First-principles data

formula; space group; functional; effective mass of electrons [m_0]
K3CdH5; I4/mcm; DFT (r2SCAN); 0.59